Calculated properties

monoclinic In3Ca3S3ICl2 (Cm) | r²SCAN+rVV10 (remark: doubtful) | conduction-band effective mass: 0.97 m₀
tetragonal SnAu2Sc (P4/mmm) | HISS+SOC | computed electronic band gap: 0.00 eV